ordered Ge0.75Si0.25O2 (space group Cmmm), +1.5% (100) biaxial strain by DFT-r2SCAN => hole effective mass (harmonic mean over directions) 1.310 m₀, strain energy Es 8.146 meV atom⁻¹, average of the two in-plane principal stresses (tension taken as positive) 10.03 GPa
ordered WS1.75Se0.25 (space group Pm), [010] axis strained by +1%, remaining dimensions unchanged by PBE+D3(BJ) => hole effective mass (harmonic mean over directions) 0.644 m₀, strain energy Es 1.191 meV atom⁻¹, uniaxial stress (+ tensile, − compressive) 2.370 GPa